| Formula | Space group | Case | Functional | Result |
|---|---|---|---|---|
| Ti₅Sn | - | film with its surfaces parallel to the (100) planes, thickness ≈ 8 Å, Nb substituted for the outermost Ti | HSE | density of states within about 0.2 eV of the Fermi level 0.948 states/eV per atom |
| NbW₂Mo(110) surface | Fm3̄m, No. 225 | film thickness 6.7 Å | GGA-PBEsol | work function 4.76 eV |